Calculated properties

Compound	Symmetry	Method	Density of states within about 0.2 eV of the Fermi level [states/eV per atom]
Mo2Ta3	I4/mmm, no. 139	mBEEF	0.825